Computed values

Calculations on ordered Ba0.5Sr0.5MnO3 in P-6m2 with PBE (remark: not the ground state; doubtful: the gap is so narrow that the bands may be inverted) yield an average electron effective mass of 0.83 m0. Calculations on Cs4PbCl6 in R-3c (-2.4% biaxial strain in the (11-20) plane, other dimensions held) with PBE yield an average electron effective mass of 1.13 m0. With PBE, we obtain for ordered Hf0.75Zr0.25O2 in Amm2 an average electron effective mass of 0.92 m0. With PBE+D3, we obtain for Ca2HgGa2O6 in R-3m an average electron effective mass of 0.23 m0.